First-principles data

[harmonic transition-state theory on rev-vdW-DF2] loss of one F atom from adsorbed CF2O to the Cu(111) surface, leaving CFO* and F* (remark: this method missed its lab check on barriers): log10 kf(200 °C) in s⁻¹ = 6.5, log10 kf(300 °C) in s⁻¹ = 7.2, log10 kf(400 °C) in s⁻¹ = 7.8, log₁₀(k_−1/s⁻¹), reverse step, per site with θ = 1 for each reacting adsorbate, T = 300 °C = 4.9, log10 of the reactive sticking coefficient at 300 °C = -6.5
[HSE06 on r2SCAN geometries] Si (space group #227), ordered alloy with As substituting for 1 of 8 Si atoms, neutral Si7As supercell, space group P-43m, (111)[11-2] shear, all other stress components relaxed (remark: not checked against measurements; a rough estimate, from a coarse k-mesh; another distortion may set in much earlier; earlier instabilities weren't tested): τ_ideal (est. at r2SCAN γ_peak) = 7.84 GPa
[transition-state theory on optB88-vdW//r2SCAN+rVV10] Ru (0001), bare, reaction Ru(cymene)(chd) → C16H21Ru* + H* (by C-H scission; Ru(cymene)(chd) = (1,3-cyclohexadiene)(p-cymene)ruthenium) at a full inhibitor layer of acetylacetone (enol) (bound by Hacac → C5H7O2* + ½ H2; 2.5 per nm²), less one molecule per cell,, at a gas pressure of 10 Pa, in a 1.57 nm² simulation cell (remark: not checked against measurements; the top may be a constrained point on the way into the layer; with estimated vibrations): activation energy for reaction out of the adsorbed state from the Arrhenius equation at 250 °C = 0.85 eV, log10 of the rate constant from the adsorbed state in s⁻¹ at 250 °C = 4.1, log10 γ (γ = reaction probability per collision) at 250 °C = -4.5
[rev-vdW-DF2] H loss from cyclo[CH2CH2CH2CH2CH2CH2CH2CH]* to the surface, giving cyclo[CH2CH2CH2CH2CH2CH2CHCH]* + H*, on Ir(111) (remark: this method missed its lab check): activation energy from the adsorbed reactant = 0.39 eV
[RPBE//r2SCAN+rVV10] W (110), bare, reaction SiMe2(C2H4CF3)(NMe2) → SiC6H13NF3* + CH3* (SiMe2(C2H4CF3)(NMe2) = (dimethylamino)dimethyl(3,3,3-trifluoropropyl)silane), 1.13 nm² periodic slab model (remark: r2SCAN+rVV10 missed its lab check on barriers): ETS − EIS, with the adsorbed state as initial state (IS) = 0.92 eV, transition-state energy relative to the separated reactants = 1.66 eV
[rev-vdW-DF2] Mo(cyclo[C(CHCH3)CHCHCHCHCH])(PhEt) adsorbed on Mo(111), PhEt: ethylbenzene: nearest-neighbour distance from adsorbate Mo to surface Mo = 2.57 angstrom, shortest C-Mo distance (adsorbate C, surface Mo) = 2.19 angstrom, shortest H-Mo distance (adsorbate H, surface Mo) = 2.07 angstrom, longest intra-adsorbate C-C bond length = 1.53 angstrom, maximum Mo-C bond length within the adsorbate = 2.52 angstrom
[r2SCAN+rVV10] perovskite-type SrTiO3/CaZrO3 superlattice with (111) interfaces, 2 and 2 cation planes in turn, stress-free, space group R3 (remark: not checked against measurements): theoretical energy band gap = 3.48 eV
[transition-state theory on rev-vdW-DF2//r2SCAN+rVV10] clean TiN(100), reaction MoCp2H2 → C10H11Mo* + H* (by C-H scission, with the H going to the surface's N; MoCp2H2 = bis(cyclopentadienyl)dihydridomolybdenum), at a gas pressure of 10 Pa, in a 1.16 nm² simulation cell (remark: this method missed its lab check on sticking probabilities; a higher saddle may lie on the way; crowded by its periodic images; the adsorbed molecule has a nearly broken bond; with estimated vibrations): log10 of the rate constant from the adsorbed state in s⁻¹ at 250 °C = 1.7
[binary-encounter-Bethe (BEB) theory on Hartree-Fock orbitals with an ωB97M-V threshold] gaseous MeN=CH2, name: N-methylmethanimine (remark: not checked against measurements): total electron impact ionisation cross-section at 10 eV = 0.0109 Å², total electron impact ionisation cross-section at 12 eV = 0.285 Å², total electron impact ionisation cross-section at 15 eV = 0.913 Å², total electron impact ionisation cross-section at 20 eV = 2.30 Å², total electron impact ionisation cross-section at 30 eV = 4.63 Å², total electron impact ionisation cross-section at 50 eV = 6.69 Å²
[DFT (PBEsol)] Al (space group Fm-3m), Ta on Al's site at the 1/2⟨110⟩ 60° dislocation, Burgers vector 1/2⟨110⟩, line along ⟨110⟩, glide plane (111), one defect per 8.5 Å of line: bulk value of the shortest Ta bond length = 2.8 angstrom, Löwdin charge of Ta in the bulk = 0.02 e
[DFT (PBEsol)] ZrO2 (monoclinic, P21/c) with an overall La cation-site occupancy of 6.25%, a compensating O-site vacancy fraction of 1.56% and dopants filling in sequence consecutive cation planes parallel to the polar phase's ac plane, σ = 0, Zr30La2O63 supercell (remark: not checked against measurements): energy above the polar orthorhombic phase (Pca2_1) = -30.1 meV per formula unit
[ωB97X-D3(BJ)] gaseous AlHCl⁻, singlet, anion of: chlorohydridoaluminium: net Hirshfeld charge on the Al atom = -0.27 e, net Hirshfeld charge on the H atom = -0.28 e, net Hirshfeld charge on the Cl atom = -0.45 e
[hybrid DFT (HSE06)] C dangling bond (backed by three Si) near the interface of nitrided SiO2 on 4H-SiC(11-20), site 0.8 Å into 4H-SiC from slab interface 1 (remark: one site in one model): total spin magnetisation in charge state -1 = 0.00 μ_B, shortest bond length of the C atom, to Si, charge state -1 = 1.784 angstrom, partial charge of the carbon atom from intrinsic atomic orbitals, charge state -1 = -1.25 e
[DD-r2SCAN] monoclinic ZrO2, substitutional Te on the O site, O site type: 4 × Zr at mean 2.21 Å, spin polarization 0 μB at q = +4 and 1 μB at q = +3 (remark: it has rearranged away from the named sites; one charge is never the lowest (negative U); an unsure charge correction; such barriers missed their lab check, and real ones can be far lower): Marcus barrier for electron capture in charge state +4 = 0.23 eV
[HSE06 on r2SCAN+rVV10 geometries] layered hexagonal (held flat) ZnO with Ca on 50% of the cation sites, stress-free, one quasi-random Zn24Ca24O48 cell (remark: not checked against measurements): ΔE vs. wurtzite (B4) = 33.4 meV per formula unit
[r2SCAN+rVV10] adsorbed CH4 on a fluorinated wz-ZnO (10-10) surface carrying 11.9 F atoms per nm², adsorbed as the whole molecule, 0.75 per square nanometre (remark: the surface is metastable, as it has a lower form): total Bader charge summed over the adsorbate atoms, net of nuclear charge = 0.02 e, adsorbate-induced shift of the vacuum level = -0.09 eV
[r2SCAN+rVV10] vacuum-separated HfO2 (001) slab containing 6 cation planes and constructed from the non-centrosymmetric orthorhombic structure (space group Pca2_1), polar axis ∥ c, HF coverage of 2 per 26 Å² cell on each face, face signs from as-cut P (remark: not checked against measurements; the film left that phase as it relaxed, and what it became depends on the search): cation layer 1 effective coordination number (layers numbered from the +P face) = 6.9, cation layer 2 effective coordination number (layers numbered from the +P face) = 6.8, cation layer 3 effective coordination number (layers numbered from the +P face) = 6.7, cation layer 4 effective coordination number (layers numbered from the +P face) = 6.7, cation layer 5 effective coordination number (layers numbered from the +P face) = 6.8, cation layer 6 effective coordination number (layers numbered from the +P face) = 6.8
[scalar-relativistic r2SCAN] an isolated pair of neutral Cr and Cs atoms, lowest electronic state found, the interaction energy over the bare nuclei's repulsion (remark: not checked against measurements): screening function of the repulsive pair potential at 2.2 Å = 0.000197, screening function of the repulsive pair potential at 2.4 Å = 9.07e-05, screening function of the repulsive pair potential at 2.6 Å = 2.08e-05, screening function of the repulsive pair potential at 2.8 Å = -2.74e-05, screening function of the repulsive pair potential at 3 Å = -6.04e-05
[TASK on r2SCAN geometries] ZnO:Al (P6_3mc, N_Al = 5.9×10²⁰ cm⁻³, substitutional on 1.39% of the Zn sublattice), periodic neutral impurities, r2SCAN lattice of the undoped host, spin-orbit coupling neglected (remark: not checked against measurements): number of free electrons donated by each dopant atom = 1
[hybrid DFT (HSE06)] sapphire (Al2O3), H–H complex (H_i–H_i), charge -1, spin 1/2, about C1 symmetry, nucleus: O with 4 Al at 1.86 to 2.11 Å and 1 H at 2.02 Å, 2.02 Å from the atom with the most spin (remark: this charge is never the stable one): p contribution to the site's PAW-sphere spin magnetisation = 0.049 electrons
[transition-state theory on r2SCAN-D4//PBE0-D3(BJ)] gas-phase reaction As(OtBu)3 + NH3 → As(NH2)(OtBu)2 + tBuOH (remark: not checked against measurements; the barrier from the reactants' complex may be much higher): lg(k′/s⁻¹) at 200 °C and 100 Pa coreactant partial pressure, pseudo-first-order = -13.5, lg(k′/s⁻¹) at 300 °C and 100 Pa coreactant partial pressure, pseudo-first-order = -10.8, lg(k′/s⁻¹) at 400 °C and 100 Pa coreactant partial pressure, pseudo-first-order = -8.9
[r2SCAN+rVV10] a-SiO2 (4.1 OH/nm²), RuO4 adsorbed on a full inhibitor layer of octylphosphonic acid (bound by OctPO3H2 + OH* → PC8H18O3* + H2O; 4.1 per nm²), 1.45 nm² periodic slab model (remark: one patch of a glass that a learned potential made; the slab has a lower form): nearest-neighbor distance from the molecule's Ru to inhibitor H = 2.98 angstrom, vertical position of the precursor's Ru atom relative to the topmost non-hydrogen atom of the unperturbed layer, positive above = -3.3 angstrom, net Bader charge of the adsorbed molecule = -0.07 e
[one-shot HSE06 on r2SCAN+rVV10 orbitals and geometries] cubic GaN (110) slab model (rock salt, Fm-3m, 12 cation layers, no substrate), clean slab (remark: not checked against measurements; it may have no barrier to the lower form; only metastable): surface energy γ (mean of both faces) = 1.27 J m-2, energy above the bulk wurtzite phase (P63mc) = 1138.0 meV per cation
[optB86b-vdW on r2SCAN geometries] TiC (space group #225), vacancy-assisted Co migration, occupying the C lattice site, associated with a missing C atom (remark: the same calculation in r2SCAN missed its lab check; a lower path may be missing): Ea for diffusion at constant cv = 2.12 eV
[DFT (PBEsol)] TiO2 in the rutile structure, (111) film strained 50% of the way to the lattice of SnO2, space group Cc, the ideal rutile cell's axes a ≤ b (remark: not checked against measurements): lattice parameter a = 4.672 angstrom, b-axis length = 4.672 angstrom, lattice constant c = 2.945 angstrom, cell volume divided by the number of formula units = 32.11 Å3, maximum absolute deviation of the lattice angles α, β, γ from 90° = 1.8 degrees
[HISS] N on O's site in amorphous InGaZnO4 of low density (5.24 g/cm³), at an O site originally bonded to Ga at 1.87 Å, In at 2.11 Å, In at 2.15 Å (remark: a learned potential made the glass; not checked against measurements, and a related check on crystals missed; one site in one model): trap depth Ec − Et (1+/1−) = 1.56 eV, trap level Et − Ev (1+/1−) = 1.88 eV
[r2SCAN+rVV10 + SOC] In on Se's site in free-standing monolayer InSe (remark: the same atoms are lower as another defect; such values missed their lab check): trap level Et − Ev (2+/1+) = -0.31 eV, trap depth Ec − Et (2+/1+) = 2.36 eV, (+2/+1) charge transition level relative to the vacuum level = -6.55 eV, trap level Et − Ev (1+/0) = 0.43 eV, trap depth Ec − Et (1+/0) = 1.62 eV, (+1/0) charge transition level relative to the vacuum level = -5.81 eV
[r2SCAN+rVV10] vitreous As2Se3, reaction As-Se + H2O → As-OH + H-Se of one molecule with one As-Se bond, initial state with the molecule next to one 2.52 Å bond chosen for a low-lying TS, where the attacked As has 3 Se neighbors and the leaving Se has 2 As, at 87° to that bond (remark: a learned potential made the glass): q_Bader(attacked As) = 0.55 e, Bader charge q(Se) of the leaving atom = -0.38 e, Bader charge on the O atom of the molecule = -1.26 e, Bader charge q(H) of the transferred atom = 0.61 e
[r2SCAN+rVV10] monoclinic HfO2 (P21/c) alloyed with Al and Nb at 6.25% and 6.25% of the metal sites, respectively, polar-phase (001) in-plane lattice, ε∥ = 0%, this phase in its lowest-energy epitaxial orientation, single quasirandom Hf28Al2Nb2O64 supercell: O effective coordination number = 3.3, average bond distance of O to its bonded neighbors = 2.107 angstrom
[rev-vdW-DF2//r2SCAN+rVV10] Si(nPr)Cl3 adsorbed on bare monoclinic WO3(001), coverage 0.92 per nm², reacted: split into SiC3H7Cl2 (on O and W) and Cl (on W), 1 Si-Cl bond opened (remark: not checked against measurements; other products may be lower): reactive adsorption energy from the gas (negative if exothermic) = -1.00 eV
[ωB97M-V//ωB97X-D3(BJ)] gas-phase dissociation SnCl2(NMe3)⁺ → SnCl2⁺ + NMe3 (remark: not checked against measurements): ΔE of dissociation at 0 K = 2.76 eV
[DFT (LDA)] Ti-doped polar orthorhombic HfO2 (Pca2₁) with Ti on 6.25% of cation sites, single-domain (111) epitaxial film at -3% in-plane biaxial strain, single Hf30Ti2O64 SQS, 1 ∥ long axis, 3 ∥ polarization defined relative to the fluorite phase (remark: not checked against measurements): d33,f (clamped film, out-of-plane) = -2.19 pm/V